Calculated properties

Q: What does hybrid DFT (HSE06) give for ordered Al₀.₄In₀.₂Ga₀.₄As in Cm, no. 8?
A: The mean electron mass is 0.09 m_e.

Q: What does DFT (r2SCAN) give for Al₅Zn₃Sr₂ in P4̄m2, no. 115?
A: The resistivity from phonons at 300 K (in the basal plane) is 15.22 μΩ cm, the resistivity from phonons at 300 K (along c) is 31.45 μΩ cm, the electron-phonon coupling constant λ is 0.394 and the electrons' mean free path at 300 K is 9.210 nm.